formula, case, method, remark, lg(k_fwd/s⁻¹) at 200 °C, lg(k_fwd/s⁻¹) at 300 °C, lg(k_fwd/s⁻¹) at 400 °C, "log₁₀(k_−1/s⁻¹), reverse step, per site with θ = 1 for each reacting adsorbate, T = 300 °C", log10 of the reaction probability per gas-surface collision at 300 °C
dissociation of adsorbed BH2OH into adsorbed BHOH and H on Mo(321), -, harmonic transition-state theory on r2SCAN+rVV10//rev-vdW-DF2, the same calculation in rev-vdW-DF2 missed its lab check on barriers, 12.2, 12.4, 12.6, 5.7, 0.0
the reaction EtCpH* → (EtCp)* + H* on Ru(10-11), EtCpH: 1-ethylcyclopentadiene, harmonic transition-state theory on r2SCAN+rVV10//rev-vdW-DF2, the same calculation in rev-vdW-DF2 missed its lab check on barriers, 10.0, 10.6, 11.0, 3.5, 0.0